DFT results

## BaPtH₄ in Immm
HSE results
calculated least direct gap: 3.25 eV
calculated band gap with spin-orbit coupling: 2.76 eV
calculated least direct gap with spin-orbit coupling: 2.94 eV

## Sr3ZnGe2O8 in P-3m1
r²SCAN results
distance to the next valence band: 0.00 eV

## CrB-type PrGa
r²SCAN results
mean Bader basin volume (Pr): 25.1 Å³
mean Bader basin volume (Ga): 28.9 Å³

## C₁₈H₂₈MnN₆O₂S₂ in P1̄
r2SCAN+rVV10 results
elastic constant (C24): -1.7 GPa
elastic constant (C25): -3.3 GPa
elastic constant (C26): 1.9 GPa
elastic constant (C34): -4.1 GPa
elastic constant (C35): -7.7 GPa
elastic constant (C36): 2.5 GPa

## BaAu₁₀Bi in Pmmm
r²SCAN results
shear modulus: 26.4 GPa
Young's modulus: 73.1 GPa
Poisson ratio: 0.38
density: 14.9 g/cm³
hydrostatic bulk modulus: 105 GPa
universal anisotropy index: 0.29

## Y₂PtSi₃ in P6/mmm
r²SCAN results
unscreened plasma energy of free electrons: 3.37 eV
least unscreened plasma energy over polarisations: 3.24 eV
lowest plasmon: 15.54 eV
sunlight absorbed by an opaque piece: 51 %
daylight through a 10 nm film: 22 %
width of hyperbolic range: 0.00 eV

## AgCdScCl6 in P-31c
r2SCAN+rVV10 shifted to the HSE06 gap results
onset of direct absorption at 1 per μm: 4.42 eV
calculated onset above band gap: 0.10 eV
onset of direct absorption at 10 per μm: 4.63 eV
direct absorption at 589 nm: 0.00 per μm
efficiency of an ideal solar cell 0.5 μm thick by direct absorption: 0.0 %

## FePd₃Sb₈ in R3̄
r²SCAN results
mean Bader charge (Fe): 0.18 e
mean Bader charge (Pd): -0.52 e
mean Bader charge (Sb): 0.17 e